Crystal, Symmetry, Method, Result
orthorhombic In₂MgLiBr₅, Cmc2₁, r2SCAN+rVV10, distance to the convex hull 35 meV per atom; cohesive energy of the solid 3.04 eV atom⁻¹; calculated density 4.25 g/cm^3
orthorhombic Fe₃Mn, Imm2, r2SCAN, on-site magnetic moment m_Mn 3.56 μ_B